| Crystal | Case | Method | Remark | Result |
|---|---|---|---|---|
| thermal ALD of NiSi on Ni/Si-terminated NiSi(010) (axes b < a < c) from NiCp2, then SiH3CH3 | doses: 10 Pa for 2 s then 100 Pa for 10 s, with 5 s purges | a mean-field microkinetic model on r2SCAN+rVV10//rev-vdW-DF2 (worse than guessing on published processes) | this model missed its lab check; growth from the precursor alone may be false; the model has no sink for the precursor's carbon, so any that stays limits growth; no growth of NiSi, with solid C favoured; that may be false, as this functional puts deposition too far uphill | net Ni GPC at 100 °C 0.00 atoms/nm²; net Si GPC at 100 °C 0.015 atoms/nm²; net Ni GPC at 200 °C 0.00 atoms/nm²; net Si GPC at 200 °C 0.00 atoms/nm² |
| thermal ALD of nickel on Ni(111) from bis(ethylcyclopentadienyl)nickel(II), then H2 | doses: 10 Pa for 2 s then 100 Pa for 10 s, with 5 s purges | a mean-field microkinetic model on optB88-vdW//rev-vdW-DF2 (worse than guessing on published processes) | this model missed its lab check; the model has no sink for the precursor's carbon, so any that stays limits growth; no growth of Ni, with solid C favoured; that may be false, as this functional puts deposition too far uphill | net Ni GPC at 100 °C 0.00 atoms/nm²; net Ni GPC at 200 °C 0.00 atoms/nm²; net Ni GPC at 300 °C 0.00 atoms/nm²; net Ni GPC at 400 °C 0.085 atoms/nm² |
| thermally activated atomic layer deposition of Ni2Si via a Ni(CO)4–SiH4 pulse sequence on (100)-oriented, nickel-terminated δ-Ni2Si (unit cell with b < a < c) | doses: 10 Pa for 2 s then 100 Pa for 10 s, with 5 s purges | a mean-field microkinetic model on rev-vdW-DF2 (worse than guessing on published processes) | this model missed its lab check; growth from the precursor alone may be false; the model has no sink for the precursor's carbon, so any that stays limits growth; saturation is unsure, as dense layers rebuild the surface; unlimited, CVD-like growth from an endless supply of gas, off the film's composition, with solid C favoured | net Ni GPC at 200 °C 51000 atoms/nm²; net Si GPC at 200 °C 100000 atoms/nm² |